r2SCAN meta-GGA run on beta-MoGe2 in I4/mmm finished: formation energy = -0.10 eV/atom
r2SCAN+rVV10 run on Sr3Sn2Se5 in C2 finished: formation energy = -1.59 eV/atom